According to r2SCAN meta-GGA, Sb solute in ScAl (space group Pm$\bar{3}$m, no. 221) (chemical potentials bounded by the elemental phases or spontaneous vacancy formation, competing compounds not considered) (remark: this method missed its lab check; this route is in doubt) has an activation energy for Al-vacancy-mediated diffusion at equilibrium under Sc-rich conditions, referenced to the most stable site of 2.74 eV and a Q (V_Al mechanism, equilibrium, Al-rich, from the most stable site) of 3.72 eV.

At the PBEsol on r²SCAN geometries level, Mg solute in RhAl (space group Pm$\bar{3}$m, no. 221) (chemical potentials bounded by the elemental phases or spontaneous vacancy formation, competing compounds not considered) (remark: the same calculation in r2SCAN missed its lab check) shows an activation energy for Al-vacancy-mediated diffusion at equilibrium under Rh-rich conditions, referenced to the most stable site of 2.26 eV and a Q (V_Al mechanism, equilibrium, Al-rich, from the most stable site) of 4.19 eV.

At the PBEsol on r²SCAN geometries level, dissolved Ca in Ru2Al3 (space group I4/mmm) (rich limits set by the pure elements or spontaneous vacancies, ignoring other compounds) (remark: the same calculation in r2SCAN missed its lab check; this route is in doubt) shows an activation energy for Al-vacancy-mediated diffusion at equilibrium under Ru-rich conditions, referenced to the most stable site of 2.98 eV and a Q (V_Al mechanism, equilibrium, Al-rich, from the most stable site) of 5.30 eV.

According to r2SCAN meta-GGA, dissolved W in Ni2Al3 (space group P-3m1) (rich limits set by the pure elements or spontaneous vacancies, ignoring other compounds) (remark: this method missed its lab check) has an activation energy for Al-vacancy-mediated diffusion at equilibrium under Ni-rich conditions, referenced to the most stable site of 3.10 eV and a Q (V_Al mechanism, equilibrium, Al-rich, from the most stable site) of 4.42 eV.

At the optB86b-vdW on r²SCAN geometries level, Re solute in AuAl$_{2}$ (space group Fm$\bar{3}$m, no. 225) (chemical potentials bounded by the elemental phases or spontaneous vacancy formation, competing compounds not considered) (remark: the same calculation in r2SCAN missed its lab check; a moment differs between the k-meshes; this route is in doubt) shows an activation energy for Al-vacancy-mediated diffusion at equilibrium under Au-rich conditions, referenced to the most stable site of 2.54 eV and a Q (V_Al mechanism, equilibrium, Al-rich, from the most stable site) of 5.18 eV.

At the PBEsol on r²SCAN geometries level, Sb solute in PtAl$_{2}$ (space group Fm$\bar{3}$m, no. 225) (chemical potentials bounded by the elemental phases or spontaneous vacancy formation, competing compounds not considered) (remark: the same calculation in r2SCAN missed its lab check) shows an activation energy for Al-vacancy-mediated diffusion at equilibrium under Pt-rich conditions, referenced to the most stable site of 2.13 eV and a Q (V_Al mechanism, equilibrium, Al-rich, from the most stable site) of 4.55 eV.